r2SCAN run on NiAs-type AuSn, Ir dopant on a Sn site, 1 in 16 finished: DOS within ~0.4 eV of EF = 0.389 states/eV per atom
r2SCAN run on Ag₆Cu (No. 139) finished: DOS within ~0.4 eV of EF = 0.262 states/eV per atom
PBEsol run on Fe₂CoGe (No. 216), Mo dopant on a Ge site, 12.5% Mo finished: DOS within ~0.4 eV of EF = 0.655 states/eV per atom, electron spin polarization in an energy window around EF = -6.39 %, net magnetic moment of the simulation cell (spin only) = 41 μ_B, largest single-site spin moment (m_max) = 2.739 μ_B
HSE06 run on BaCaFe2O6 (P4/mmm) finished: DOS within ~0.4 eV of EF = 0.092 states/eV per atom, electron spin polarization in an energy window around EF = 97.93 %, largest single-site spin moment (m_max) = 3.601 μ_B